Simulation summary

At the optB88-vdW//rev-vdW-DF2 level, CHOH* → CH* + OH* on Al-terminated RuAl(100) (remark: the same calculation in rev-vdW-DF2 missed its lab check) shows an activation barrier from the adsorbed reactant of 0.02 eV.